First-principles data

[PBEsol ΔSCF on r2SCAN+rVV10 geometries] clean m-ZrO2(001), surface Zr atom (bonded to 6 O; 0.9 Å below the adsorbate-free surface's top heavy atom) beside reacted SiMe3Cl (split into C3H9Si (on O) and Cl (on Zr)), at a coverage of 0.93/nm² (remark: its lab check passed, but had no case like this; the surface is metastable, as it has a lower form; other products may be lower; less sure for a transition metal in a compound): zirconium 3d5/2 core-electron binding energy shift (ΔCEBE) from the same level in the substrate = 0.01 eV
[optB88-vdW//rev-vdW-DF2] elementary step cyclo[C(CHCH2)CH(O)CHCHCH]* → cyclo[C(CHCH)CH(O)CHCHCH]* + H* on the Rh(100) surface (remark: the same calculation in rev-vdW-DF2 missed its lab check): intrinsic activation energy of the surface step, from the adsorbed reactant = 0.59 eV
[DFT-HSE06] Si self-diffusion in bulk diamond-cubic Si, with charge 0 (remark: not checked against measurements): migration barrier of the Si self-interstitial = 0.32 eV
[B2GP-PLYP-D3(BJ)//ωB97X-D3(BJ)] gas-phase ion-pair formation e⁻ + MoO2(NH2)(iPr-amd) → MoO(NH2)(iPr-amd)⁺ + O⁻ + e⁻, iPr-amd: N,N'-diisopropylacetamidinato (remark: not checked against measurements): reaction threshold energy from thermochemistry at 0 K = 10.43 eV
[binary-encounter-Bethe (BEB) theory on G0W0 levels//ωB97X-D3(BJ)] gaseous TiCl3(NHMe), name: trichloro(methylamido)titanium (remark: not checked against measurements): k_ion (Maxwellian electrons, k_BT = 2 eV) = 3.6e-16 m³/s, k_ion (Maxwellian electrons, k_BT = 3 eV) = 3.5e-15 m³/s, k_ion (Maxwellian electrons, k_BT = 5 eV) = 2.5e-14 m³/s, k_ion (Maxwellian electrons, k_BT = 10 eV) = 1.3e-13 m³/s
[DFT-r2SCAN] 3C-SiC (F-43m), Se migration by the vacancy mechanism, path: the lowest for long-range travel, on Si's site, paired with a vacancy of Si, charge +1 (remark: not checked against measurements): lowest eigenvalue of the saddle-point elastic dipole tensor relative to the orientation-averaged ground state (positive for lattice expansion) = 2.6 eV, intermediate principal value of the saddle-point elastic dipole tensor relative to the orientation-averaged ground state (positive = expansive) = 17.9 eV, largest principal value of the saddle-point elastic dipole tensor relative to the orientationally averaged ground-state dipole tensor (positive for lattice expansion) = 23.4 eV
[rev-vdW-DF2] SiF4 adsorbed on Ru/Si-terminated CsCl-type RuSi(110) precovered with 12.3 F per nm², 0.97 nm² cell (remark: the surface itself rearranges; the layer rearranges into a lower form than its reference; an adsorbed state may be short-lived; the layer has a lower arrangement that the search missed; may include a further rebuilding of the surface): longest fluorine-silicon bond length in the adsorbate = 1.60 angstrom
[PBEsol on HSE06 geometries] monoclinic hafnium oxide (P21/c), W_Hf–Y_Hf, charge 0, spin 1/2, about C1 symmetry, nucleus: O with 1 W at 1.92 Å, 1 Hf at 2.10 Å and 1 Y at 2.34 Å, 1.92 Å from the atom with the most spin: ¹⁷O A_iso = 1.91 MHz, anisotropic ¹⁷O hyperfine coupling constant b (A∥ = a + 2b) = -7.00 MHz, electric quadrupole interaction constant eQV_zz/h of O-17 = -2.65 MHz, Voronoi spin population of the atom = 0.048 electrons
[HSE06 on r2SCAN geometries] amorphous InGaO_x (In/Ga = 2/1), In atom (bonded to 5 O at 2.07 to 2.25 Å), quenched, defect-free, sample ID 5 (remark: such values missed their lab check, which had only other elements; a learned potential made the glass): indium-115 quadrupolar coupling C_Q = 215 MHz
[PBE0-D3(BJ) on r2SCAN+rVV10 geometries] a-Al3O3N, reaction Al-O + H2 → Al-H + H-O of one molecule with one Al-O bond, for one typical Al–O bond of length 1.76 Å, Al bound to 2 O and 2 N, departing O bound to 3 Al, Al–O–Al angles of 93° and 137° to this bond (remark: a learned potential made the glass): calculated zone-centre energy gap of the cell prior to the molecule's arrival = 5.47 eV, calculated E_g (supercell, Γ, pre-reaction complex) = 5.57 eV
[DFT-r2SCAN] amorphous GaZnO_x (Ga/Zn = 2/1), metal with the most spin at an O vacancy (charge +1) (remark: not checked against measurements; a learned potential made the glass; this method's Ga and In couplings were 30 to 70% too small in two measured radicals; the isotropic part lacks core polarization; such forms are almost never the stable ones; some sites may ionize in a larger cell): mean ⁶⁹Ga Fermi-contact hyperfine coupling across 31 sites where that is Ga = 2042 MHz, minimum isotropic ⁶⁹Ga HFC over 31 sites where that is Ga = 958 MHz, highest isotropic ⁶⁹Ga hyperfine coupling constant among 31 sites where that is Ga = 3353 MHz, scatter (1σ) of the isotropic ⁶⁹Ga hyperfine coupling over 31 sites where that is Ga = 725 MHz, isotropic ⁶⁹Ga hyperfine coupling (mean over the 26 sites where it's bonded to 3 O) = 2082 MHz, isotropic ⁶⁹Ga hyperfine coupling (mean over the 5 sites where it's bonded to 4 O) = 1833 MHz
[DFT-HSE06] B interstitial impurity inside a free-standing octahedral (1T) SnS2 monolayer (remark: the defect holds the carrier little better than the perfect sheet does; a charge is only barely stable; such values missed their lab check): double donor level (+2/+1) above E_v = 0.13 eV, double donor level (+2/+1) below E_c = 2.39 eV, ε(+2/+1) − E_vac = -7.31 eV
[r2SCAN+rVV10//rev-vdW-DF2] *HCOOH → *CHOH + *O on C6H6*-precovered Mo(321), 1.2 C6H6* nm⁻², cell cross-section 1.67 nm^2 (remark: the same calculation in rev-vdW-DF2 missed its lab check on clean surfaces' barriers; the clean surface's cell may differ in width): transition-state energy relative to that on the clean surface, both referenced to the gas phase = 0.03 eV
[LC-ωPBE-D3(BJ)/SMD//B3LYP-D4] Si-O bond cleavage in the Si(OH)3-OC2H5 cluster model of deposited SiO2 by HF in aqueous solution, 3 additional explicit waters, etchant concentration 1 mol/L, associative mechanism, alternative to the lowest-energy path located (remark: this method missed its lab check): ΔG‡ at 25 °C (maximum rise in G from the reactants or any prior minimum) = 69.9 kJ/mol
[r2SCAN+rVV10] clean C54-TiSi2(001), Se atom (in HSe; bonded to H, and to Si and Ti of the surface) of reacted H2Se (split into HSe (on Si and Ti) and H (on Si and Ti)), at a coverage of 0.64/nm² (remark: the thin slab distorts; the surface is metastable, as it has a lower form; other products may be lower): Se–H bond length = 1.48 angstrom, distance from adsorbate Se to the bonded surface Si atom = 2.52 angstrom, distance from adsorbate Se to the bonded surface Ti atom = 2.69 angstrom, z coordinate relative to the highest non-hydrogen atom of the slab without adsorbate = 2.2 angstrom
[DFT-r2SCAN] amorphous InGaO_x (In/Ga = 1/1), In atom (bonded to 5 O; 3.09 Å from the defect) at interstitial H (charge +1; as a hydroxyl; nearest metals In at 2.5 Å, Ga at 2.7 Å, In at 2.7 Å, In at 2.8 Å and Ga at 2.9 Å) (remark: such values missed their lab check, which had only other elements; a learned potential made the glass): indium-115 quadrupolar coupling C_Q = 163 MHz, quadrupolar asymmetry parameter η_Q = 0.81
[RPBE + harmonic transition-state theory on rescaled r2SCAN geometries and vibrations] tetragonal Ti2CN (I41/amd), H hopping between interstitial positions, slowest diffusion direction, in the (001) plane, tunneling neglected (remark: not checked against measurements; most of the impurity would be trapped at vacancies, so a measured diffusivity would be lower): base-10 logarithm of the Arrhenius prefactor for diffusion in m²/s at 400 °C = -6.4
[DFT-HSE06] cristobalite-like germanium diselenide (I-42d), point defect P_i (remark: a lower state may be missing; a charge may not be stable; a further charge may be stable; this method missed its lab check): highest thermodynamically stable charge state = 3 e
[r2SCAN on r2SCAN+rVV10 geometries] hydroxylated (001) surface of anatase TiO2 with 4.7 terminal OH groups per nm², intact adsorbed AlMe3, at a coverage of 0.78/nm² (remark: the real surface's full reconstruction is left out; at best metastable, as a reacted form is lower): vacuum-level shift upon adsorption (vs. the adsorbate-free surface) = 0.28 eV
[LAK on r2SCAN geometries] amorphous GaZnO_x (Ga/Zn = 1/1), O atom (bonded to 3 Ga and 1 Zn; to 2 Ga and 1 Zn without the defect; 2.47 Å from the defect) at an O vacancy holding one H (charge -1; as H on metal; the missing O was bonded to 2 Ga and 1 Zn; nearest metals Zn at 1.7 Å, Ga at 1.9 Å, Zn at 2.5 Å, Zn at 3.0 Å and Ga at 3.1 Å) (remark: such values missed their lab check; a learned potential made the glass; metals trap two of the electrons; includes a lasting rearrangement of the glass; the sign means little, as η is near 1): ¹⁷O QCC (C_Q) = -3.44 MHz
[r2SCAN+rVV10] p(2×2) asymmetric-dimer phase of clean Si0.5Ge0.5(100), N atom (in C6H18N3Sn; bonded to 2 C and Sn, and to Si of the surface) of reacted Sn(NMe2)4 (split into C6H18N3Sn (on Ge and Si) and C2H6N (on Si)), at a coverage of 0.82/nm² (remark: one random arrangement of the alloy; other products may be lower): N–C bond length = 1.48 angstrom, N–Sn bond length = 2.36 angstrom, distance from adsorbate N to the bonded surface Si atom = 1.88 angstrom, z coordinate relative to the highest non-hydrogen atom of the slab without adsorbate = 1.2 angstrom
[ωB97M-V/SMD//B3LYP-D4] HF2⁻-induced Si–C bond scission in Si(CH3)(OH)2–CH3 (low-k OSG cluster model) in aqueous solution, extra explicit waters: 3, etchant: 1 M, mechanism: associative (remark: this method missed its lab check): ΔG‡ at 25 °C (maximum rise in G from the reactants or any prior minimum) = 151.8 kJ/mol, log10(k_Eyring/s⁻¹) per bond at 25 °C with 1 mol/L etchant = -13.8, Eyring log(k_2/M⁻¹ s⁻¹) per bond at 25 °C and infinite dilution = -13.8
[DFT-HSE06] rutile germanium dioxide, Al_Ge–Ga_Ge, charge -1, spin 1/2, about Cs symmetry, nucleus: Ge with 6 O at 1.86 to 1.93 Å, 3.32 Å from the atom with the most spin: germanium-73 quadrupole coupling constant (QCC) = -22.9 MHz, electric field gradient asymmetry parameter = 0.69, Voronoi spin population of the atom = -0.001 electrons, p-orbital spin population in the atom's PAW sphere = -0.001 electrons
[r2SCAN+rVV10] uncovered (111) face of gold, surface Au atom (bonded to 9 Au, and to C of the adsorbate; 0.2 Å above the adsorbate-free surface's top heavy atom) beside the adsorbed product of the step AlMe3 → AlMe2* + Me*, at a coverage of 0.86/nm² (remark: the real surface's full reconstruction is left out; the product may have lower forms): shortest Au–Au bond = 2.92 angstrom, length of the longest gold–gold bond = 3.02 angstrom, length of the Au-C bond to the adsorbed species = 2.11 angstrom